DFT results

TlCrO3 [Pnma] was studied in r2SCAN, where its mean atomic volume equals 11 Å³ per atom.